Simulation summary

DFT (PBEsol) predicts that a (001) slab of SiGe (space group C2/c, No. 15) (11.1 Å film, hydrogen-capped) has a distance between the film's outermost nuclei other than H of 9.543 Å and a shortest distance between two atoms other than H of 2.338 Å.
DFT (PBE) gives the (010) surface of AlTaO4 (space group Pbcn) (5.6 Å film) (remark: doubtful: it includes the strain energy of another functional's geometry) a surface energy of 0.79 J/m².
HSE03 predicts that a (110) slab of magnesium monoxide (space group Fm-3m, No. 225) (16.5 Å film) has a calculated band gap of 3.23 eV. Experimentally, bulk MgO (Fm-3m) has a band gap of 7.7 eV (approximate).
PBE0 gives GeSi2 (space group Cm, No. 8) a calculated widest gap near the Fermi level of 1.807 eV and a calculated gap between filled and empty levels of 1.807 eV.
DFT (PBEsol) predicts that a neutral Zn-on-Mg antisite in Mg2ZnO3 (space group P-3m1) (24-atom cell, from the pure elements) has a formation energy of 2.79 eV.
LAK predicts that a neutral aluminum-on-platinum antisite (Al_{Pt}) in PtCuAl4 (space group I422, No. 97) (24-atom cell) has a density of states within about 0.4 eV of the Fermi level of 0.336 states/eV per atom.
DFT (LDA) predicts that a (100) slab of Ga2AlSb3 (space group Imm2, No. 44) (4.4 Å film) has an electron affinity of 3.90 eV.
r²SCAN+D3(BJ) predicts that In6SbAs2P3 (space group P31m, No. 157) has a calculated band gap of 0.34 eV.
GFN1-xTB (tight binding) gives a 2D form of zirconium(IV) selenide a calculated band gap of 0.68 eV.
PET-OMAD-S (machine-learned potential) gives a neutral interstitial nitrogen atom (N_{i}) in L12 scandium trialuminide (32-atom cell, Sc-rich) a formation energy of -0.99 eV.
DFT (LDA) gives MgZn5O6 (space group P3m1, No. 156) a calculated widest gap near the Fermi level of 1.161 eV and a calculated gap between filled and empty levels of 1.161 eV.
DFT (PBEsol) gives Mg3ZnSe2S2 (space group Cmmm, No. 65) (remark: doubtful) a mean electronic relative permittivity of 7.107.